Relaxed structures from a DFT study of V on Si's site at the 90° Shockley partial in Si (Fd-3m)

They can include metastable forms and reference structures, such as a clean host or a free molecule. Learned potentials proposed many of the starting structures, and made any amorphous part.

The defect in the dipole's cell (Si575V, net moment 3 μB), relaxed in r2SCAN:
576
Lattice="18.8433 -18.9121 -0.0004 21.0148 18.9121 -0.0003 0 0 15.3992" pbc="T T T"
Si 16.441 -13.002 0.037
Si 23.08 -12.994 0.044
Si 18.659 -12.211 0.034
Si 25.254 -12.161 0.039
Si 11.928 -9.854 0.025
Si 7.476 -6.654 0.047
Si 9.707 -5.786 0.043
Si 30.712 3.368 0.047
Si 30.712 5.789 0.037
Si 32.942 6.655 0.039
Si 26.256 9.06 0.001
Si 28.496 9.859 0.028
Si 15.145 12.203 0.006
Si 21.75 12.212 0.035
Si 17.327 13.009 0.029
Si 23.966 12.999 0.045
Si 21.002 -16.153 0.094
Si 16.528 -15.364 0.073
Si 9.697 -3.369 0.065
Si 31.778 -2.87 0.112
Si 5.063 -2.747 0.103
Si 37.856 -0.402 0.129
Si 35.544 0.37 0.14
Si 35.323 2.738 0.074
Si 8.649 2.898 0.128
Si 4.336 3.566 0.098
Si 17.216 15.361 0.072
Si 23.866 15.358 0.085
Si 19.396 16.163 0.077
Si 2.472 0.401 0.183
Si 4.733 -0.392 0.256
Si 31.259 -0.603 0.506
Si 9.095 0.62 0.53
Si 11.366 0.63 1.423
Si 29.036 -0.631 1.508
Si 15.753 -0.395 1.696
Si 26.424 -3.602 1.831
Si 13.152 -3.472 1.823
Si 19.901 -3.543 1.837
Si 28.633 -2.916 1.818
Si 15.454 -2.74 1.822
Si 22.137 -2.738 1.834
Si 22.403 -0.387 1.784
Si 18.017 0.395 1.764
Si 24.653 0.411 1.752
Si 18.29 2.745 1.82
Si 24.966 2.756 1.841
Si 11.778 2.912 1.785
Si 20.527 3.549 1.835
Si 13.994 3.598 1.805
Si 14.054 5.937 1.845
Si 15.292 -9.841 1.925
Si 21.942 -9.85 1.919
Si 28.522 -9.8 1.872
Si 17.524 -9.057 1.916
Si 24.138 -9.045 1.912
Si 30.741 -6.794 1.876
Si 17.559 -6.693 1.877
Si 24.16 -6.702 1.877
Si 13.087 -5.854 1.877
Si 19.792 -5.902 1.873
Si 26.365 -5.937 1.858
Si 27.26 3.501 1.858
Si 20.633 5.908 1.87
Si 27.334 5.876 1.894
Si 16.257 6.714 1.863
Si 22.866 6.699 1.882
Si 9.687 6.797 1.864
Si 16.273 9.063 1.897
Si 22.899 9.063 1.917
Si 11.906 9.804 1.874
Si 25.13 9.848 1.93
Si 18.473 9.858 1.913
Si 18.431 12.213 1.949
Si 17.677 -16.149 2.003
Si 19.878 -15.356 2.007
Si 13.086 -13.02 1.969
Si 19.777 -13 1.964
Si 15.313 -12.212 1.958
Si 21.977 -12.204 1.961
Si 10.815 -9.025 1.952
Si 10.828 -6.62 1.956
Si 32.914 -5.974 1.959
Si 6.318 -5.885 1.976
Si 32.854 -3.642 2.024
Si 6.245 -3.513 2.013
Si 34.982 -2.758 2.02
Si 8.467 -2.647 2.025
Si 31.948 2.661 2.008
Si 5.438 2.769 2.032
Si 34.17 3.519 1.997
Si 7.567 3.66 2.039
Si 7.508 5.991 1.969
Si 29.596 6.629 1.954
Si 29.61 9.035 1.954
Si 25.106 12.219 1.963
Si 20.63 13.006 1.96
Si 20.519 15.363 1.999
Si 22.719 16.152 2.011
Si 1.371 -0.403 2.081
Si 38.954 0.398 2.057
Si 34.59 -0.414 2.16
Si 5.81 0.423 2.199
Si 8.089 -0.31 2.387
Si 32.314 0.325 2.351
Si 12.38 -0.302 3.421
Si 28.046 0.313 3.492
Si 25.756 -0.399 3.636
Si 14.677 0.407 3.597
Si 25.425 -2.743 3.746
Si 12.028 -2.644 3.74
Si 19.089 -0.399 3.702
Si 21.344 0.41 3.718
Si 15.001 2.751 3.723
Si 17.223 3.543 3.747
Si 10.774 3.758 3.736
Si 18.638 -9.842 3.846
Si 25.225 -9.827 3.842
Si 27.422 -9.052 3.799
Si 14.17 -9.047 3.845
Si 20.853 -9.05 3.839
Si 14.2 -6.666 3.807
Si 20.885 -6.691 3.802
Si 27.427 -6.733 3.786
Si 29.645 -6.054 3.788
Si 16.454 -5.901 3.797
Si 23.1 -5.889 3.797
Si 29.651 -3.749 3.762
Si 16.555 -3.538 3.754
Si 23.204 -3.532 3.762
Si 18.817 -2.75 3.758
Si 28.399 2.66 3.761
Si 21.61 2.761 3.762
Si 23.87 3.551 3.772
Si 17.323 5.902 3.784
Si 23.971 5.914 3.806
Si 10.781 6.062 3.777
Si 13 6.739 3.777
Si 19.54 6.699 3.798
Si 26.224 6.684 3.823
Si 13.003 9.058 3.8
Si 19.57 9.057 3.832
Si 15.198 9.841 3.835
Si 21.785 9.85 3.845
Si 21.002 -16.152 3.937
Si 16.551 -15.349 3.925
Si 16.454 -12.989 3.888
Si 23.081 -12.993 3.892
Si 18.669 -12.203 3.884
Si 25.254 -12.16 3.887
Si 11.93 -9.847 3.877
Si 7.475 -6.651 3.897
Si 9.707 -5.785 3.893
Si 9.697 -3.368 3.915
Si 5.064 -2.747 3.947
Si 35.354 2.76 3.934
Si 30.729 3.384 3.906
Si 4.336 3.567 3.944
Si 30.719 5.8 3.89
Si 32.95 6.666 3.891
Si 26.255 9.064 3.854
Si 28.495 9.863 3.878
Si 15.166 12.176 3.879
Si 21.751 12.211 3.878
Si 17.34 13.003 3.885
Si 23.966 12.999 3.89
Si 17.24 15.356 3.935
Si 23.867 15.359 3.928
Si 19.416 16.162 3.939
Si 31.778 -2.881 3.968
Si 37.93 -0.394 4.016
Si 2.474 0.402 4.005
Si 8.648 2.897 3.977
Si 4.733 -0.392 4.089
Si 35.667 0.402 4.061
Si 31.338 -0.604 4.373
Si 9.09 0.619 4.381
Si 29.091 -0.618 5.331
Si 11.361 0.628 5.274
Si 15.753 -0.394 5.55
Si 22.438 -0.387 5.634
Si 18.018 0.397 5.621
Si 24.708 0.403 5.594
Si 11.777 2.91 5.636
Si 28.522 -9.799 5.721
Si 30.74 -6.785 5.723
Si 17.562 -6.689 5.727
Si 24.168 -6.694 5.725
Si 13.088 -5.851 5.727
Si 19.796 -5.899 5.723
Si 26.374 -5.925 5.707
Si 26.442 -3.587 5.674
Si 13.152 -3.47 5.674
Si 19.906 -3.539 5.687
Si 28.656 -2.899 5.666
Si 15.455 -2.739 5.674
Si 22.142 -2.735 5.683
Si 18.288 2.748 5.672
Si 24.983 2.751 5.688
Si 27.282 3.485 5.695
Si 13.992 3.597 5.656
Si 20.525 3.551 5.69
Si 14.054 5.935 5.698
Si 20.631 5.91 5.722
Si 27.343 5.867 5.74
Si 16.259 6.705 5.716
Si 22.864 6.701 5.735
Si 9.685 6.797 5.713
Si 11.905 9.81 5.722
Si 13.095 -13.01 5.82
Si 19.789 -12.99 5.815
Si 15.322 -12.205 5.809
Si 21.986 -12.197 5.811
Si 15.297 -9.835 5.775
Si 21.949 -9.843 5.769
Si 17.529 -9.052 5.766
Si 10.817 -9.02 5.803
Si 24.145 -9.037 5.762
Si 10.829 -6.615 5.806
Si 32.917 -5.974 5.813
Si 6.316 -5.882 5.826
Si 7.506 5.991 5.819
Si 29.599 6.64 5.802
Si 16.281 9.049 5.754
Si 29.611 9.043 5.803
Si 22.897 9.065 5.768
Si 18.479 9.85 5.762
Si 25.128 9.851 5.782
Si 18.445 12.203 5.799
Si 25.103 12.222 5.814
Si 20.641 13 5.811
Si 17.7 -16.138 5.855
Si 19.895 -15.346 5.857
Si 32.858 -3.64 5.883
Si 6.241 -3.51 5.863
Si 34.991 -2.757 5.871
Si 8.464 -2.646 5.875
Si 1.431 -0.399 5.931
Si 39.052 0.418 5.906
Si 31.967 2.665 5.861
Si 5.433 2.769 5.882
Si 34.187 3.53 5.85
Si 7.564 3.659 5.889
Si 20.54 15.355 5.85
Si 22.735 16.151 5.861
Si 34.624 -0.41 6.025
Si 5.793 0.421 6.048
Si 8.078 -0.31 6.237
Si 32.338 0.33 6.239
Si 12.376 -0.303 7.27
Si 28.123 0.326 7.346
Si 14.671 0.406 7.446
Si 25.813 -0.4 7.491
Si 27.426 -9.047 7.648
Si 27.434 -6.726 7.634
Si 29.653 -6.043 7.639
Si 16.458 -5.898 7.648
Si 23.106 -5.884 7.646
Si 29.666 -3.734 7.614
Si 16.56 -3.535 7.605
Si 23.213 -3.527 7.61
Si 18.824 -2.748 7.609
Si 25.438 -2.74 7.592
Si 12.027 -2.644 7.59
Si 19.106 -0.397 7.553
Si 21.372 0.406 7.568
Si 14.999 2.75 7.573
Si 28.427 2.675 7.612
Si 21.618 2.759 7.611
Si 17.221 3.542 7.599
Si 23.88 3.544 7.619
Si 10.772 3.759 7.586
Si 17.323 5.899 7.638
Si 10.779 6.064 7.627
Si 12.998 6.744 7.627
Si 16.465 -12.98 7.738
Si 23.082 -12.991 7.744
Si 18.678 -12.196 7.734
Si 25.256 -12.158 7.738
Si 11.935 -9.84 7.726
Si 18.643 -9.836 7.696
Si 25.229 -9.823 7.692
Si 14.174 -9.042 7.696
Si 20.858 -9.045 7.689
Si 14.202 -6.662 7.657
Si 20.89 -6.686 7.652
Si 7.473 -6.648 7.746
Si 9.706 -5.783 7.743
Si 30.75 3.409 7.748
Si 30.726 5.817 7.735
Si 23.974 5.909 7.655
Si 19.539 6.7 7.65
Si 26.228 6.677 7.667
Si 32.958 6.676 7.741
Si 13.001 9.066 7.651
Si 19.57 9.059 7.686
Si 26.256 9.06 7.702
Si 15.199 9.838 7.683
Si 21.785 9.852 7.698
Si 28.493 9.866 7.726
Si 15.17 12.171 7.73
Si 21.752 12.212 7.735
Si 17.348 12.991 7.728
Si 23.967 13.001 7.745
Si 21.004 -16.151 7.794
Si 16.568 -15.338 7.775
Si 9.695 -3.368 7.765
Si 31.803 -2.883 7.84
Si 5.065 -2.746 7.803
Si 38.011 -0.391 7.831
Si 35.378 2.77 7.78
Si 8.645 2.898 7.827
Si 4.338 3.568 7.798
Si 17.256 15.339 7.774
Si 23.868 15.361 7.785
Si 19.429 16.157 7.78
Si 2.474 0.403 7.881
Si 35.791 0.426 7.852
Si 4.733 -0.391 7.954
Si 9.086 0.619 8.23
Si 31.431 -0.601 8.3
Si 11.358 0.629 9.123
Si 29.12 -0.652 9.218
Si 15.751 -0.395 9.395
Si 26.438 -3.597 9.52
Si 13.151 -3.471 9.524
Si 19.915 -3.537 9.538
Si 28.652 -2.925 9.53
Si 15.453 -2.74 9.522
Si 22.156 -2.734 9.536
Si 22.467 -0.388 9.49
Si 18.015 0.397 9.462
Si 24.757 0.395 9.454
Si 18.289 2.747 9.52
Si 24.992 2.748 9.539
Si 11.775 2.91 9.485
Si 27.287 3.483 9.54
Si 13.99 3.597 9.505
Si 20.527 3.551 9.535
Si 14.053 5.935 9.546
Si 15.302 -9.829 9.625
Si 21.947 -9.845 9.62
Si 28.522 -9.793 9.572
Si 17.533 -9.048 9.616
Si 24.143 -9.04 9.612
Si 30.74 -6.772 9.58
Si 17.567 -6.686 9.577
Si 24.167 -6.697 9.575
Si 13.087 -5.851 9.578
Si 19.801 -5.896 9.573
Si 26.373 -5.932 9.556
Si 20.632 5.91 9.571
Si 27.344 5.867 9.589
Si 29.597 6.645 9.646
Si 16.257 6.708 9.567
Si 22.865 6.701 9.582
Si 9.686 6.802 9.564
Si 16.278 9.053 9.607
Si 22.898 9.064 9.618
Si 11.903 9.821 9.574
Si 18.476 9.853 9.615
Si 25.129 9.85 9.63
Si 17.69 -16.144 9.713
Si 19.888 -15.351 9.712
Si 13.108 -13 9.668
Si 19.784 -12.995 9.668
Si 15.33 -12.197 9.658
Si 21.982 -12.2 9.663
Si 10.816 -9.02 9.653
Si 10.828 -6.616 9.656
Si 32.925 -5.976 9.661
Si 6.317 -5.883 9.678
Si 6.243 -3.511 9.716
Si 34.996 -2.786 9.696
Si 8.465 -2.646 9.727
Si 32.002 2.67 9.673
Si 5.436 2.77 9.734
Si 34.206 3.545 9.697
Si 7.566 3.662 9.74
Si 7.508 5.994 9.67
Si 29.609 9.046 9.651
Si 18.439 12.207 9.656
Si 25.105 12.221 9.664
Si 20.636 13.003 9.665
Si 20.531 15.359 9.707
Si 22.728 16.153 9.718
Si 32.849 -3.651 9.761
Si 1.402 -0.399 9.804
Si 34.807 -0.423 9.777
Si 39.005 0.406 9.794
Si 5.801 0.423 9.904
Si 32.646 0.387 10.018
Si 8.083 -0.309 10.09
Si 12.377 -0.302 11.119
Si 28.16 0.313 11.271
Si 14.673 0.407 11.294
Si 12.027 -2.644 11.44
Si 19.095 -0.398 11.392
Si 25.832 -0.434 11.374
V 30.778 -0.322 11.388
Si 21.354 0.408 11.399
Si 14.999 2.751 11.421
Si 17.222 3.542 11.447
Si 10.773 3.759 11.436
Si 18.638 -9.844 11.547
Si 25.23 -9.821 11.542
Si 20.854 -9.05 11.54
Si 14.171 -9.046 11.545
Si 27.426 -9.039 11.499
Si 14.201 -6.665 11.507
Si 20.889 -6.691 11.503
Si 27.437 -6.717 11.486
Si 29.648 -6.014 11.493
Si 16.456 -5.901 11.497
Si 23.107 -5.89 11.498
Si 29.714 -3.698 11.475
Si 16.557 -3.538 11.453
Si 23.218 -3.533 11.466
Si 25.454 -2.766 11.456
Si 18.82 -2.749 11.455
Si 28.427 2.68 11.462
Si 21.616 2.76 11.456
Si 23.878 3.548 11.462
Si 17.324 5.9 11.487
Si 23.974 5.912 11.502
Si 10.78 6.064 11.476
Si 12.998 6.742 11.475
Si 19.539 6.7 11.499
Si 26.227 6.68 11.515
Si 13.001 9.062 11.496
Si 19.57 9.059 11.536
Si 15.195 9.842 11.539
Si 21.785 9.851 11.547
Si 21.004 -16.151 11.646
Si 16.545 -15.357 11.63
Si 16.45 -12.995 11.591
Si 23.083 -12.991 11.594
Si 18.667 -12.205 11.587
Si 25.256 -12.156 11.589
Si 11.932 -9.845 11.576
Si 7.475 -6.651 11.598
Si 9.706 -5.784 11.594
Si 9.696 -3.368 11.615
Si 31.769 -2.642 11.583
Si 35.348 2.741 11.638
Si 30.748 3.401 11.57
Si 4.338 3.568 11.649
Si 30.721 5.813 11.572
Si 32.952 6.668 11.586
Si 26.256 9.061 11.551
Si 28.495 9.863 11.579
Si 15.159 12.177 11.586
Si 21.751 12.212 11.584
Si 17.336 13.001 11.585
Si 23.967 13 11.595
Si 17.233 15.352 11.63
Si 23.867 15.359 11.636
Si 19.412 16.159 11.64
Si 5.064 -2.747 11.654
Si 37.932 -0.399 11.735
Si 2.474 0.403 11.735
Si 8.647 2.897 11.678
Si 4.733 -0.391 11.805
Si 35.66 0.38 11.784
Si 9.09 0.619 12.081
Si 11.361 0.629 12.974
Si 15.751 -0.395 13.243
Si 29.129 -0.574 13.293
Si 22.426 -0.39 13.317
Si 18.015 0.397 13.309
Si 24.694 0.401 13.278
Si 11.777 2.911 13.334
Si 28.52 -9.797 13.419
Si 30.732 -6.786 13.414
Si 17.557 -6.699 13.426
Si 24.173 -6.692 13.429
Si 13.087 -5.852 13.427
Si 19.791 -5.905 13.421
Si 26.381 -5.922 13.413
Si 26.466 -3.582 13.396
Si 13.152 -3.472 13.373
Si 19.903 -3.544 13.384
Si 28.69 -2.889 13.398
Si 15.454 -2.74 13.371
Si 22.142 -2.739 13.381
Si 18.289 2.747 13.369
Si 24.981 2.749 13.381
Si 27.279 3.488 13.394
Si 13.992 3.597 13.354
Si 20.526 3.551 13.383
Si 14.053 5.936 13.395
Si 20.632 5.91 13.42
Si 27.341 5.869 13.435
Si 16.258 6.707 13.418
Si 22.865 6.701 13.431
Si 9.685 6.799 13.412
Si 11.903 9.81 13.419
Si 13.062 -13.055 13.516
Si 19.783 -12.996 13.517
Si 15.295 -12.234 13.508
Si 21.982 -12.199 13.512
Si 15.283 -9.855 13.474
Si 21.948 -9.844 13.47
Si 17.518 -9.065 13.466
Si 10.816 -9.023 13.502
Si 24.145 -9.037 13.463
Si 10.829 -6.618 13.506
Si 6.317 -5.884 13.528
Si 32.886 -5.92 13.486
Si 32.788 -3.57 13.497
Si 34.952 -2.759 13.549
Si 31.878 2.589 13.528
Si 34.128 3.466 13.542
Si 7.507 5.991 13.519
Si 29.601 6.63 13.498
Si 29.611 9.035 13.502
Si 16.277 9.052 13.456
Si 22.898 9.065 13.467
Si 25.129 9.85 13.48
Si 18.475 9.856 13.465
Si 18.435 12.21 13.505
Si 25.105 12.22 13.514
Si 20.635 13.001 13.514
Si 17.687 -16.146 13.562
Si 19.885 -15.351 13.562
Si 6.243 -3.512 13.566
Si 8.465 -2.647 13.577
Si 34.393 -0.453 13.627
Si 39.003 0.407 13.645
Si 5.436 2.768 13.584
Si 7.566 3.66 13.59
Si 20.526 15.356 13.556
Si 22.724 16.151 13.567
Si 1.401 -0.402 13.653
Si 31.911 0.179 13.695
Si 5.801 0.421 13.755
Si 8.084 -0.31 13.94
Si 12.38 -0.303 14.968
Si 27.955 0.346 15.117
Si 14.676 0.406 15.144
Si 19.091 -0.399 15.241
Si 25.699 -0.406 15.211
Si 21.349 0.408 15.25
Si 27.422 -9.055 15.349
Si 27.428 -6.737 15.339
Si 29.648 -6.07 15.341
Si 16.453 -5.903 15.346
Si 23.096 -5.894 15.346
Si 29.664 -3.769 15.334
Si 16.555 -3.539 15.302
Si 23.198 -3.539 15.312
Si 18.818 -2.751 15.305
Si 25.419 -2.753 15.3
Si 12.028 -2.645 15.289
Si 28.375 2.678 15.331
Si 15.001 2.75 15.271
Si 21.613 2.759 15.305
Si 17.223 3.541 15.298
Si 23.875 3.548 15.312
Si 10.775 3.76 15.285
Si 17.324 5.899 15.337
Si 10.781 6.065 15.325
Si 13 6.743 15.324
Si 19.539 6.7 15.349
Si 13 9.063 15.345
Si 18.632 -9.85 15.395
Si 25.225 -9.828 15.392
Si 14.166 -9.052 15.394
Si 20.848 -9.055 15.389
Si 14.198 -6.669 15.356
Si 20.881 -6.696 15.351
Si 23.973 5.911 15.35
Si 26.227 6.679 15.365
Si 19.569 9.059 15.385
Si 15.188 9.86 15.374
Si 21.785 9.851 15.397
